Relaxed structures from a DFT study of N2O adsorbed on Mo(110) precovered with 2.3 (Cp) per nm²

They can include metastable forms and reference structures, such as a clean host or a free molecule. Learned potentials proposed many of the starting structures, and made any amorphous part.

A slab (C20H20Mo100N2O), relaxed in rev-vdW-DF2 with the first 50 atoms held:
143
Lattice="13.6343 0 0 -4.5448 12.8545 0 0 0 22.5" pbc="T T F"
Mo 0 0 6
Mo 2.727 0 6
Mo 5.454 0 6
Mo 8.181 0 6
Mo 10.907 0 6
Mo -0.909 2.571 6
Mo 1.818 2.571 6
Mo 4.545 2.571 6
Mo 7.272 2.571 6
Mo 9.998 2.571 6
Mo -1.818 5.142 6
Mo 0.909 5.142 6
Mo 3.636 5.142 6
Mo 6.363 5.142 6
Mo 9.089 5.142 6
Mo -2.727 7.713 6
Mo 0 7.713 6
Mo 2.727 7.713 6
Mo 5.454 7.713 6
Mo 8.181 7.713 6
Mo -3.636 10.284 6
Mo -0.909 10.284 6
Mo 1.818 10.284 6
Mo 4.545 10.284 6
Mo 7.272 10.284 6
Mo 0.909 1.286 8.226
Mo 3.636 1.286 8.226
Mo 6.363 1.286 8.226
Mo 9.089 1.286 8.226
Mo 11.816 1.286 8.226
Mo 0 3.856 8.226
Mo 2.727 3.856 8.226
Mo 5.454 3.856 8.226
Mo 8.181 3.856 8.226
Mo 10.907 3.856 8.226
Mo -0.909 6.427 8.226
Mo 1.818 6.427 8.226
Mo 4.545 6.427 8.226
Mo 7.272 6.427 8.226
Mo 9.999 6.427 8.226
Mo -1.818 8.998 8.226
Mo 0.909 8.998 8.226
Mo 3.636 8.998 8.226
Mo 6.363 8.998 8.226
Mo 9.089 8.998 8.226
Mo -2.727 11.569 8.226
Mo 0 11.569 8.226
Mo 2.727 11.569 8.226
Mo 5.454 11.569 8.226
Mo 8.181 11.569 8.226
Mo 2.714 0.026 10.427
Mo 8.195 0.01 10.449
Mo 13.629 0.002 10.448
Mo 4.563 2.536 10.42
Mo 12.711 2.559 10.447
Mo 0.913 5.139 10.429
Mo 8.188 7.721 10.404
Mo -3.636 10.301 10.436
Mo -0.925 10.313 10.438
Mo 4.538 10.298 10.418
Mo 6.369 12.847 10.433
Mo 1.807 2.588 10.469
Mo 7.278 2.566 10.458
Mo 9.991 2.587 10.455
Mo -1.792 5.14 10.458
Mo 3.636 5.14 10.493
Mo 6.372 5.135 10.454
Mo 9.116 5.145 10.456
Mo -0.008 7.72 10.492
Mo 2.743 7.686 10.493
Mo 5.451 7.712 10.469
Mo 10.891 7.729 10.466
Mo 1.827 10.258 10.461
Mo 7.261 10.277 10.474
Mo 0.923 12.838 10.469
Mo 3.634 1.263 12.536
Mo 2.762 3.825 12.533
Mo 6.318 8.964 12.532
Mo 9.052 1.214 12.608
Mo 11.855 1.308 12.594
Mo 5.479 3.804 12.597
Mo -0.942 6.448 12.55
Mo 7.28 6.415 12.565
Mo 10.035 6.409 12.55
Mo 3.616 8.907 12.628
Mo 0.75 9.093 12.635
Mo -2.771 11.563 12.618
Mo -0.042 11.563 12.563
Mo 6.411 1.243 12.706
Mo 0.873 1.32 12.671
Mo 10.931 3.807 12.697
Mo 0.034 3.908 12.677
Mo 1.859 6.444 12.686
Mo 9.051 8.97 12.674
Mo -1.876 9.054 12.724
Mo 2.709 11.511 12.655
Mo 8.176 11.547 12.654
Mo 5.437 11.568 12.653
Mo 8.246 3.902 12.753
Mo 4.671 6.259 12.897
N 2.029 8.149 13.893
O 3.277 6.417 14.411
C 12.915 1.605 14.637
C 11.705 2.513 14.623
N 3.097 7.949 14.638
C -3.833 11.286 14.646
C 4.681 12.803 14.617
C 8.018 0.849 14.663
C 0.462 2.498 14.741
C 6.467 3.649 14.701
C 12.228 3.895 14.748
C 5.534 4.813 14.691
C 7.799 5.581 14.659
C 6.367 6.049 14.675
C -2.641 10.364 14.653
C 8.608 10.407 14.722
C 4.159 11.417 14.705
C -3.173 8.985 14.768
C 2.294 12.817 14.758
C 0.023 3.86 14.931
C 7.846 4.131 14.88
C 9.023 9.037 14.915
C 2.729 11.449 14.897
H 1.424 2.167 15.146
H 8.576 6.199 15.123
H 4.741 10.575 15.088
H 7.647 10.748 15.123
H 10.088 0.228 15.232
H 5.878 0.282 15.173
H 10.843 2.222 15.234
H 6.141 2.743 15.218
H 11.633 4.718 15.153
H -2.593 8.168 15.205
H -1.768 10.65 15.247
H 12.869 0.718 15.277
H 8.073 1.726 15.311
H 4.646 4.77 15.326
H 6.106 6.882 15.338
H 2.144 10.639 15.328
H -3.786 12.174 15.283
H 0.617 4.649 15.387
H 8.423 8.279 15.416
H 8.541 3.687 15.598

A slab (C20H20Mo100N2O), relaxed in rev-vdW-DF2 with the first 50 atoms held:
143
Lattice="13.6343 0 0 -4.5448 12.8545 0 0 0 22.5" pbc="T T F"
Mo 0 0 6
Mo 2.727 0 6
Mo 5.454 0 6
Mo 8.181 0 6
Mo 10.907 0 6
Mo -0.909 2.571 6
Mo 1.818 2.571 6
Mo 4.545 2.571 6
Mo 7.272 2.571 6
Mo 9.998 2.571 6
Mo -1.818 5.142 6
Mo 0.909 5.142 6
Mo 3.636 5.142 6
Mo 6.363 5.142 6
Mo 9.089 5.142 6
Mo -2.727 7.713 6
Mo 0 7.713 6
Mo 2.727 7.713 6
Mo 5.454 7.713 6
Mo 8.181 7.713 6
Mo -3.636 10.284 6
Mo -0.909 10.284 6
Mo 1.818 10.284 6
Mo 4.545 10.284 6
Mo 7.272 10.284 6
Mo 0.909 1.286 8.226
Mo 3.636 1.286 8.226
Mo 6.363 1.286 8.226
Mo 9.089 1.286 8.226
Mo 11.816 1.286 8.226
Mo 0 3.856 8.226
Mo 2.727 3.856 8.226
Mo 5.454 3.856 8.226
Mo 8.181 3.856 8.226
Mo 10.907 3.856 8.226
Mo -0.909 6.427 8.226
Mo 1.818 6.427 8.226
Mo 4.545 6.427 8.226
Mo 7.272 6.427 8.226
Mo 9.999 6.427 8.226
Mo -1.818 8.998 8.226
Mo 0.909 8.998 8.226
Mo 3.636 8.998 8.226
Mo 6.363 8.998 8.226
Mo 9.089 8.998 8.226
Mo -2.727 11.569 8.226
Mo 0 11.569 8.226
Mo 2.727 11.569 8.226
Mo 5.454 11.569 8.226
Mo 8.181 11.569 8.226
Mo 5.448 0.022 10.443
Mo 1.792 2.557 10.439
Mo 7.266 2.562 10.432
Mo 0.908 5.103 10.415
Mo 3.622 5.148 10.438
Mo 9.104 5.161 10.443
Mo -2.716 7.727 10.409
Mo -0.891 10.297 10.443
Mo 4.571 10.286 10.42
Mo 7.261 10.292 10.421
Mo -4.535 12.835 10.424
Mo 2.731 0.008 10.454
Mo 10.929 0.008 10.456
Mo 4.527 2.589 10.473
Mo 9.976 2.588 10.462
Mo 12.699 2.561 10.469
Mo -1.801 5.14 10.464
Mo 6.358 5.137 10.466
Mo -0.005 7.708 10.48
Mo 2.728 7.703 10.464
Mo 5.451 7.71 10.478
Mo 8.168 7.724 10.453
Mo -3.637 10.288 10.474
Mo 1.827 10.275 10.466
Mo 3.644 12.84 10.46
Mo 11.77 1.3 12.545
Mo 5.445 3.871 12.543
Mo -0.887 6.389 12.53
Mo 9.078 8.976 12.524
Mo 0.928 1.313 12.604
Mo 6.343 1.282 12.556
Mo 9.085 1.252 12.556
Mo 9.966 6.395 12.593
Mo 1.824 6.463 12.593
Mo 3.591 8.997 12.632
Mo 2.751 11.547 12.552
Mo -2.705 11.553 12.644
Mo -0.02 11.555 12.636
Mo 3.603 1.322 12.666
Mo 0.002 3.823 12.687
Mo 8.16 3.804 12.7
Mo 2.723 3.894 12.67
Mo 10.897 3.901 12.721
Mo 4.631 6.4 12.745
Mo 7.315 6.411 12.674
Mo -1.854 8.966 12.693
Mo 6.388 9.053 12.682
Mo 5.435 11.573 12.662
Mo 8.164 11.582 12.687
Mo 0.846 9.09 12.806
N 2.214 7.966 13.938
C 0.766 2.469 14.646
C 10.084 5.302 14.64
C 8.838 6.158 14.635
O 4.074 6.873 14.602
N 3.35 8.156 14.646
C 1.985 1.591 14.662
C 1.264 3.864 14.738
C 7.691 5.223 14.748
C 7.991 9.733 14.664
C 0.1 10.357 14.7
C -2.285 10.463 14.72
C -1.068 11.308 14.663
C 3.151 2.498 14.76
C 9.617 3.897 14.753
C -0.477 8.992 14.804
C 5.77 10.39 14.801
C 8.009 11.196 14.839
C 6.605 11.595 14.784
C 2.696 3.856 14.919
C 8.182 3.878 14.939
C -1.913 9.083 14.927
H 8.868 9.126 14.939
C 6.636 9.225 14.866
H 0.66 4.686 15.135
H -3.23 10.842 15.114
H -0.098 2.165 15.245
H 4.123 2.182 15.153
H 10.238 3.101 15.177
H 6.721 5.525 15.158
H 4.753 10.367 15.189
H 6.262 12.541 15.207
H 1.955 0.687 15.276
H 3.271 4.682 15.337
H 10.928 5.631 15.255
H 8.838 7.053 15.265
H 0.07 8.163 15.255
H 0.965 10.623 15.315
H -1.013 12.2 15.292
H 7.631 3.078 15.429
H -2.529 8.337 15.429
H 6.364 8.305 15.386
H 8.72 11.723 15.481

A slab (C20H20Mo100N2O), relaxed in rev-vdW-DF2 with the first 50 atoms held:
143
Lattice="13.6343 0 0 -4.5448 12.8545 0 0 0 22.5" pbc="T T F"
Mo 0 0 6
Mo 2.727 0 6
Mo 5.454 0 6
Mo 8.181 0 6
Mo 10.907 0 6
Mo -0.909 2.571 6
Mo 1.818 2.571 6
Mo 4.545 2.571 6
Mo 7.272 2.571 6
Mo 9.998 2.571 6
Mo -1.818 5.142 6
Mo 0.909 5.142 6
Mo 3.636 5.142 6
Mo 6.363 5.142 6
Mo 9.089 5.142 6
Mo -2.727 7.713 6
Mo 0 7.713 6
Mo 2.727 7.713 6
Mo 5.454 7.713 6
Mo 8.181 7.713 6
Mo -3.636 10.284 6
Mo -0.909 10.284 6
Mo 1.818 10.284 6
Mo 4.545 10.284 6
Mo 7.272 10.284 6
Mo 0.909 1.286 8.226
Mo 3.636 1.286 8.226
Mo 6.363 1.286 8.226
Mo 9.089 1.286 8.226
Mo 11.816 1.286 8.226
Mo 0 3.856 8.226
Mo 2.727 3.856 8.226
Mo 5.454 3.856 8.226
Mo 8.181 3.856 8.226
Mo 10.907 3.856 8.226
Mo -0.909 6.427 8.226
Mo 1.818 6.427 8.226
Mo 4.545 6.427 8.226
Mo 7.272 6.427 8.226
Mo 9.999 6.427 8.226
Mo -1.818 8.998 8.226
Mo 0.909 8.998 8.226
Mo 3.636 8.998 8.226
Mo 6.363 8.998 8.226
Mo 9.089 8.998 8.226
Mo -2.727 11.569 8.226
Mo 0 11.569 8.226
Mo 2.727 11.569 8.226
Mo 5.454 11.569 8.226
Mo 8.181 11.569 8.226
Mo 1.825 2.56 10.444
Mo 7.281 2.551 10.449
Mo 10.01 2.589 10.443
Mo -1.789 5.14 10.446
Mo 6.372 5.12 10.441
Mo 3.631 5.175 10.422
Mo 8.17 7.727 10.444
Mo 10.9 7.711 10.45
Mo -0.904 10.306 10.439
Mo 4.586 10.277 10.436
Mo 7.292 10.292 10.427
Mo 3.625 12.837 10.447
Mo 9.078 12.841 10.448
Mo 2.717 0.018 10.473
Mo 5.427 0.02 10.46
Mo 10.893 0.013 10.461
Mo -0.894 2.568 10.472
Mo 4.532 2.591 10.452
Mo 0.916 5.112 10.453
Mo 9.095 5.159 10.46
Mo -0.022 7.707 10.456
Mo 2.72 7.721 10.48
Mo 5.469 7.721 10.473
Mo -3.612 10.284 10.453
Mo 1.838 10.273 10.483
Mo 5.549 3.774 12.549
Mo 8.126 11.574 12.537
Mo 0.884 1.251 12.598
Mo 6.314 1.266 12.561
Mo 10.895 3.825 12.621
Mo 4.625 6.331 12.608
Mo -0.916 6.378 12.558
Mo 9.99 6.412 12.565
Mo 9.002 8.937 12.589
Mo 5.464 11.52 12.555
Mo -0.056 11.553 12.639
Mo 2.719 11.563 12.555
Mo 9.066 1.224 12.699
Mo 11.775 1.297 12.678
Mo 8.237 3.79 12.69
Mo 0.068 3.876 12.669
Mo 2.727 3.885 12.653
Mo 7.263 6.348 12.686
Mo 1.802 6.509 12.666
Mo -1.9 8.969 12.7
Mo 0.776 9.07 12.723
Mo -2.74 11.537 12.681
Mo 3.652 1.371 12.781
Mo 3.647 9.009 12.774
Mo 6.362 9.042 12.759
O 3.207 5.573 13.809
N 2.096 8.072 13.966
C 8.54 7.341 14.539
C 1.6 3.403 14.648
C 9.707 3.575 14.649
N 3.099 8.617 14.616
C 7.963 8.749 14.635
C 10.543 1.336 14.742
C 0.789 2.161 14.736
C 10.971 2.756 14.659
C 3.027 2.965 14.744
C 0.071 10.277 14.683
C -2.316 10.389 14.72
C -1.091 11.226 14.674
C 8.586 2.607 14.752
C -0.51 8.916 14.777
C 1.704 1.039 14.851
C 9.112 1.273 14.938
C 3.074 1.528 14.939
C 7.447 6.41 14.869
C 6.226 7.166 14.878
C 6.513 8.591 14.897
C -1.943 9.002 14.916
H 9.534 7.116 14.958
H 11.186 0.544 15.141
H -3.264 10.754 15.13
H 7.607 2.872 15.162
H 3.777 3.615 15.201
H 1.314 4.307 15.198
H 5.27 6.767 15.228
H 0.035 8.073 15.2
H 8.485 9.534 15.198
H 1.386 0.098 15.297
H -0.166 2.139 15.26
H 11.785 3.11 15.299
H 9.69 4.482 15.261
H 0.952 10.528 15.281
H -1.032 12.091 15.332
H 8.585 0.458 15.43
H 7.58 5.463 15.392
H -2.542 8.269 15.451
H 5.937 9.28 15.515
H 3.845 1.066 15.56

A slab (C20H20Mo100N2O), relaxed in rev-vdW-DF2 with the first 50 atoms held:
143
Lattice="13.6343 0 0 -4.5448 12.8545 0 0 0 25" pbc="T T F"
Mo 0 0 6
Mo 2.727 0 6
Mo 5.454 0 6
Mo 8.181 0 6
Mo 10.907 0 6
Mo -0.909 2.571 6
Mo 1.818 2.571 6
Mo 4.545 2.571 6
Mo 7.272 2.571 6
Mo 9.998 2.571 6
Mo -1.818 5.142 6
Mo 0.909 5.142 6
Mo 3.636 5.142 6
Mo 6.363 5.142 6
Mo 9.089 5.142 6
Mo -2.727 7.713 6
Mo 0 7.713 6
Mo 2.727 7.713 6
Mo 5.454 7.713 6
Mo 8.181 7.713 6
Mo -3.636 10.284 6
Mo -0.909 10.284 6
Mo 1.818 10.284 6
Mo 4.545 10.284 6
Mo 7.272 10.284 6
Mo 0.909 1.286 8.226
Mo 3.636 1.286 8.226
Mo 6.363 1.286 8.226
Mo 9.089 1.286 8.226
Mo 11.816 1.286 8.226
Mo 0 3.856 8.226
Mo 2.727 3.856 8.226
Mo 5.454 3.856 8.226
Mo 8.181 3.856 8.226
Mo 10.907 3.856 8.226
Mo -0.909 6.427 8.226
Mo 1.818 6.427 8.226
Mo 4.545 6.427 8.226
Mo 7.272 6.427 8.226
Mo 9.999 6.427 8.226
Mo -1.818 8.998 8.226
Mo 0.909 8.998 8.226
Mo 3.636 8.998 8.226
Mo 6.363 8.998 8.226
Mo 9.089 8.998 8.226
Mo -2.727 11.569 8.226
Mo 0 11.569 8.226
Mo 2.727 11.569 8.226
Mo 5.454 11.569 8.226
Mo 8.181 11.569 8.226
Mo 2.745 0.013 10.445
Mo 10.913 0.008 10.428
Mo 4.532 2.599 10.438
Mo 7.263 2.56 10.444
Mo 0.895 5.122 10.439
Mo 9.095 5.162 10.445
Mo -2.696 7.711 10.438
Mo 2.72 7.703 10.409
Mo 4.532 10.266 10.447
Mo 9.991 10.271 10.443
Mo 5.469 0.006 10.466
Mo 1.812 2.571 10.46
Mo 9.979 2.58 10.475
Mo 12.714 2.555 10.452
Mo -1.815 5.136 10.46
Mo 6.384 5.128 10.455
Mo 3.627 5.16 10.461
Mo 0.02 7.71 10.461
Mo 5.469 7.697 10.464
Mo 8.18 7.729 10.466
Mo -0.929 10.299 10.455
Mo 1.798 10.293 10.463
Mo 7.251 10.296 10.477
Mo -4.53 12.839 10.475
Mo 3.655 12.839 10.477
Mo 9.089 1.273 12.544
Mo 5.42 3.853 12.546
Mo 4.602 6.41 12.536
Mo -1.809 8.963 12.546
Mo 0.874 9.046 12.536
Mo 8.167 11.564 12.543
Mo 3.611 1.275 12.621
Mo 6.374 1.283 12.551
Mo 11.815 1.284 12.555
Mo 0.015 3.875 12.631
Mo 9.997 6.402 12.617
Mo 3.657 9.028 12.581
Mo 9.083 9.008 12.551
Mo 0.942 1.251 12.672
Mo 8.149 3.828 12.701
Mo 2.689 3.888 12.67
Mo 10.865 3.877 12.674
Mo -0.867 6.401 12.67
Mo 7.314 6.433 12.714
Mo 1.851 6.476 12.664
Mo 6.325 8.983 12.715
Mo -2.742 11.527 12.701
Mo 2.724 11.528 12.715
Mo -0.009 11.61 12.715
Mo 5.475 11.6 12.715
C 3.753 0.108 14.648
C 1.167 4.188 14.638
C -0.07 5.05 14.642
C 8.853 6.151 14.646
C 4.727 9.236 14.639
C 3.495 10.106 14.638
C 1.364 0.069 14.745
C 2.529 0.986 14.656
C 2.323 5.118 14.722
C 7.702 5.219 14.75
C 10.09 5.292 14.655
C 0.407 6.455 14.725
C 9.623 3.887 14.754
C 5.885 10.156 14.761
C 3.974 11.505 14.761
C -1.282 11.566 14.751
C 8.191 3.87 14.939
C 1.841 6.469 14.905
C -2.716 11.569 14.937
C 5.408 11.509 14.952
H 0.388 0.379 15.134
H 3.295 4.818 15.124
H -0.209 7.265 15.126
H 10.248 3.084 15.16
H 6.734 5.521 15.161
H 4.712 8.32 15.239
H 2.636 9.785 15.238
H 6.845 9.841 15.183
H -0.671 10.756 15.163
H 3.356 12.304 15.183
H 4.609 0.422 15.254
H 2.556 1.874 15.294
H 1.159 3.301 15.279
H -0.895 4.73 15.285
H 10.925 5.618 15.282
H 8.86 7.063 15.25
H 7.634 3.07 15.423
H 2.4 7.268 15.389
H -3.281 10.777 15.424
H 5.964 12.3 15.453
N 12.183 2.236 16.754
N -0.56 2.022 17.426
O 0.378 1.797 18.12

A slab (C20H20Mo100), relaxed in rev-vdW-DF2 with the first 50 atoms held:
140
Lattice="13.6343 0 0 -4.5448 12.8545 0 0 0 22.5" pbc="T T F"
Mo 0 0 6
Mo 2.727 0 6
Mo 5.454 0 6
Mo 8.181 0 6
Mo 10.907 0 6
Mo -0.909 2.571 6
Mo 1.818 2.571 6
Mo 4.545 2.571 6
Mo 7.272 2.571 6
Mo 9.998 2.571 6
Mo -1.818 5.142 6
Mo 0.909 5.142 6
Mo 3.636 5.142 6
Mo 6.363 5.142 6
Mo 9.089 5.142 6
Mo -2.727 7.713 6
Mo 0 7.713 6
Mo 2.727 7.713 6
Mo 5.454 7.713 6
Mo 8.181 7.713 6
Mo -3.636 10.284 6
Mo -0.909 10.284 6
Mo 1.818 10.284 6
Mo 4.545 10.284 6
Mo 7.272 10.284 6
Mo 0.909 1.286 8.226
Mo 3.636 1.286 8.226
Mo 6.363 1.286 8.226
Mo 9.089 1.286 8.226
Mo 11.816 1.286 8.226
Mo 0 3.856 8.226
Mo 2.727 3.856 8.226
Mo 5.454 3.856 8.226
Mo 8.181 3.856 8.226
Mo 10.907 3.856 8.226
Mo -0.909 6.427 8.226
Mo 1.818 6.427 8.226
Mo 4.545 6.427 8.226
Mo 7.272 6.427 8.226
Mo 9.999 6.427 8.226
Mo -1.818 8.998 8.226
Mo 0.909 8.998 8.226
Mo 3.636 8.998 8.226
Mo 6.363 8.998 8.226
Mo 9.089 8.998 8.226
Mo -2.727 11.569 8.226
Mo 0 11.569 8.226
Mo 2.727 11.569 8.226
Mo 5.454 11.569 8.226
Mo 8.181 11.569 8.226
Mo 5.45 0.031 10.435
Mo 1.794 2.561 10.444
Mo 7.268 2.559 10.435
Mo 3.635 5.158 10.439
Mo 9.105 5.154 10.445
Mo -2.723 7.723 10.406
Mo -0.892 10.296 10.436
Mo 1.818 10.296 10.445
Mo 7.253 10.284 10.424
Mo 9.096 12.828 10.426
Mo 2.73 0.006 10.454
Mo 10.931 -0.001 10.463
Mo 4.526 2.592 10.479
Mo 9.98 2.585 10.46
Mo 12.706 2.567 10.469
Mo -1.8 5.137 10.466
Mo 0.925 5.127 10.458
Mo 6.376 5.128 10.476
Mo -0.017 7.718 10.467
Mo 2.709 7.73 10.471
Mo 5.453 7.695 10.457
Mo 8.163 7.717 10.458
Mo -3.637 10.285 10.479
Mo 4.554 10.27 10.452
Mo 3.648 12.842 10.466
Mo 11.773 1.305 12.544
Mo 5.451 3.861 12.543
Mo -0.873 6.393 12.543
Mo 9.09 8.993 12.528
Mo 0.921 1.292 12.594
Mo 6.346 1.284 12.561
Mo 9.087 1.255 12.559
Mo 4.54 6.429 12.566
Mo 9.97 6.399 12.586
Mo 1.808 6.458 12.555
Mo 3.597 9.021 12.575
Mo -2.689 11.548 12.648
Mo -0.007 11.566 12.606
Mo 2.739 11.558 12.57
Mo 3.605 1.325 12.667
Mo 0.002 3.814 12.712
Mo 8.16 3.81 12.705
Mo 2.734 3.893 12.717
Mo 10.9 3.893 12.713
Mo 7.308 6.413 12.687
Mo -1.833 8.97 12.681
Mo 0.905 9.047 12.715
Mo 6.345 8.987 12.697
Mo 8.165 11.55 12.709
Mo 5.441 11.558 12.681
C 0.744 2.416 14.648
C 10.1 5.323 14.641
C 8.853 6.174 14.639
C 8.104 9.829 14.639
C 0.189 10.392 14.648
C 1.961 1.536 14.656
C -0.334 9.01 14.75
C -2.195 10.421 14.736
C -1.006 11.3 14.655
C 3.131 2.441 14.76
C 1.24 3.811 14.76
C 9.64 3.917 14.756
C 7.711 5.235 14.757
C 6.768 9.23 14.829
C 5.835 10.359 14.776
C 6.618 11.606 14.789
C 8.208 3.891 14.946
C -1.771 9.05 14.919
H 9.001 9.259 14.933
C 8.038 11.278 14.871
C 2.673 3.797 14.953
H -0.123 2.104 15.239
H 4.096 2.118 15.165
H 10.269 3.122 15.17
H 0.633 4.622 15.172
H 6.742 5.531 15.17
H 10.949 5.655 15.249
H 0.255 8.188 15.167
H 4.842 10.301 15.222
H 1.069 10.683 15.227
H -3.137 10.768 15.166
H 6.224 12.533 15.211
H 1.931 0.629 15.267
H 8.853 7.08 15.253
H -0.961 12.196 15.281
H 7.659 3.086 15.43
H 3.241 4.584 15.445
H -2.351 8.278 15.424
H 6.595 8.369 15.478
H 8.737 11.848 15.487
